Computed values

AlN (hexagonal, P63mc) with 6.25% Te occupancy on the N site (3.0×10²¹ cm⁻³), periodic dopants in charge state q = 0, undoped lattice parameters from r2SCAN, w/o SOC
functional: r²SCAN
remark: not checked against measurements; the structure may be peculiar to so small a cell
mean energy of the majority-spin Te p level in the valence band (above the valence band edge): -0.11 eV
bottom of the majority-spin Te p level in the valence band (above the valence band edge): -0.65 eV
top of the majority-spin Te p level in the valence band (above the valence band edge): 0.24 eV
filling of the majority-spin Te p level in the valence band: 100 %
share on Te of the majority-spin Te p level in the valence band: 41 %

the reaction CH3C(C)C(C)CH2* → CH2C(C)C(C)CH2* + H* on Al/Ru-terminated RuAl(110)
functional: RPBE//rev-vdW-DF2
remark: not checked against measurements
ΔE_rxn (species adsorbed separately): 0.02 eV

amorphous InGaZnO4 of low density (5.24 g/cm³), mean spectrum of 8 random O atoms, defect-free, quenched sample 6, 1 eV broadening, energy scale calibrated to ZnO's measured peak
functional: r2SCAN with a full core hole
remark: such values missed their lab check; a learned potential made the glass
O K-edge absorption threshold (taken at a cross-section of 0.25 Mb): 532.16 eV
normalized first moment of the O K-edge XAS spectrum over 528–548 eV: 538.50 eV
E_peak (O K-edge XAS, peak 1 of 2): 534.4 eV
O K-edge photoabsorption peak location (no. 2 of 2): 536.5 eV

short-circuited IrAl(001)/Ga0.67Sc0.33N(0001)/IrAl(001) capacitor with a wurtzite film and Al-terminated electrodes, 8 cation planes thick, ordered alloy with zigzag chains of the rarer cation, CsCl-type IrAl strained to fit the film, abrupt single-domain model, at the interface that the polarization points toward
functional: r2SCAN+rVV10
remark: not checked against measurements
distance between the film's outermost cation plane and the first electrode plane: 2.68 Å
interface-plane rumpling on the electrode side: 0.15 Å
Bader charge summed over the near half of the electrode, per interface area: 0.78 e/nm²
average Bader charge per N atom in the film's outermost N layer: -1.66 e
height of the film's outermost N atom relative to its last cation plane: -0.54 Å

BaF2(111), ligand transfer F* + BCl3 → Cl* + BFCl2, which hands Cl to a top Ba atom (originally bonded to 7 F), surface unit cell of 1.48 nm²
functional: r2SCAN+rVV10
remark: not checked against measurements
ΔE_min of the bound states found relative to the separated reactants: -2.44 eV
reaction energy from the most strongly bound state found to the separated products: 1.55 eV

m-Hf0.5Zr0.5O2 (-111) slab in vacuum (P21/c, 6 cation layers), Hf and Zr in alternate planes, with 2 H2O taken up on each face, doped with 2 Y for Hf and 1 O vacancy per 44 Å² cell, dopants in the outermost cation layer at the face with the higher vacuum level before doping
functional: PBEsol on r2SCAN+rVV10 geometries
remark: the same calculation in r2SCAN+rVV10 missed its lab check
E_seg (vs. film center, negative = favorable): -0.815 eV per Y

vapor-phase ligand metathesis of ReCl5 with BH3 giving ReHCl4 and BH2Cl
functional: PW6B95-D3(BJ)//ωB97X-D3(BJ) (ωB97X-V for some structures)
remark: not checked against measurements; strong spin-orbit coupling is left out
enthalpy of the transition state at 298 K relative to the separated reactants for step 2 of 2 on the triplet pathway: -39.5 kJ/mol

hydroxylated α-cristobalite SiO2(101) (single silanols, 4.9 OH/nm²), reaction O-SiH2(NEt2)* + N2H4 → O-SiH2(NHNH2)* + HNEt2 (co-reactant's ligand exchange; following O-H* + SiH2(NEt2)2 → O-SiH2(NEt2)* + HNEt2; the grafted Si is bonded to one O of the surface), 1.63 nm² surface cell
functional: transition-state theory on HSE06-D3(BJ)//r2SCAN+rVV10
remark: r2SCAN+rVV10 missed its lab check on barriers; a higher saddle may lie on the way; the products lie above the transition state
common logarithm of the rate coefficient in s⁻¹ for reaction from the adsorbed state at T = 300 °C: 4.4
common logarithm of the rate coefficient in s⁻¹ for reaction from the adsorbed state at T = 400 °C: 5.4

rutile TiO2 in No. 136, Fe_Ti defect, using elemental reference phases for the atomic chemical potentials
functional: rev-vdW-DF2 with HSE06 band edges
remark: not checked against measurements
E_form (E_F at midgap): 5.96 eV
defect charge state q (E_F at midgap): -1 e

amorphous In-Ga oxide (In:Ga = 3:1), O atom (bonded to 2 In and 1 Ga; 2.06 Å from the defect) at an O vacancy (charge +2; the missing O was bonded to 2 In and 2 Ga; nearest metals Ga at 2.3 Å, In at 2.3 Å, Ga at 2.4 Å, In at 2.6 Å and Ga at 3.4 Å)
functional: LAK on r2SCAN geometries
remark: such values missed their lab check; a learned potential made the glass; includes a lasting rearrangement of the glass
oxygen-17 quadrupolar coupling C_Q: 5.95 MHz

rutile SnO2 in No. 136, In_Sn-In_Sn, charge -1, spin 1/2, about Cs symmetry, nucleus: Sn with 6 O at 2.04 to 2.07 Å, 4.89 Å from the atom with the most spin, mean of 2 alike
functional: HSE
remark: the isotropic part lacks core polarization
isotropic ¹¹⁹Sn hyperfine coupling constant A_iso: 11.2 MHz
¹¹⁹Sn dipolar hyperfine coupling T (A∥ = a_iso + 2T): -0.69 MHz

reaction Sc(cyclo[CCHCHCHCH])(Me-amd)(Cp)* → Sc(Me-amd)(Cp)* + cyclo[CCHCHCHCH]* on Al/Sc-terminated Al3Sc(111), Me-amd: N,N'-dimethylacetamidinate
functional: harmonic transition-state theory on rev-vdW-DF2
remark: this method missed its lab check on barriers; an adsorbate's ring lies on the surface, and has nearly left its metal
200 °C forward rate constant, log10(k/s⁻¹): 6.8
300 °C forward rate constant, log10(k/s⁻¹): 7.8
400 °C forward rate constant, log10(k/s⁻¹): 8.4

the reaction SiHCl3* → SiCl3* + H* on Ni/Si-terminated NiSi(111) precovered with 1.7 CH2CHCH2 per nm², 1.16 nm² cell
functional: optB88-vdW//rev-vdW-DF2
remark: the same calculation in rev-vdW-DF2 missed its lab check on clean surfaces' barriers
activation barrier relative to the adsorbed reactant: 0.26 eV
TS energy shift, covered minus clean surface, gas-referenced: -0.18 eV

amorphous GeS2 with one added Rh atom, in charge state +1, E_F = (E_VBM + E_CBM)/2, averaged over the most favourable site per cell
functional: HSE06 on r2SCAN geometries
remark: not checked against measurements; a learned potential made the glass; the guest binds to a flaw of the glass in some cells; the glass settled further in some cells
solution energy relative to a free Rh atom: -4.64 eV

Al(CH3)F2* fragmentation step giving AlF2* + CH3* on an Mo(110) slab
functional: r2SCAN+rVV10//rev-vdW-DF2
remark: the same calculation in rev-vdW-DF2 missed its lab check; no saddle, as the path falls straight to the products
E_max(proposed path) − E(adsorbed reactant): 0.16 eV

rhombohedral LaAlO3 in R-3c, Ti on Al's site, net spin 0 μB at charge +1 and 1 μB at charge 0
functional: HSE
generalised configuration coordinate offset ΔQ between the +1 and 0 charge states: 1.90 amu^½ Å
maximum atomic displacement between charge states +1 and 0: 0.10 Å